First-principles data

HSEsol+SOC gives RhSrBaGe(11-20) surface [No. 160] (4.3 Å thick film) an electron work function of 2.56 eV.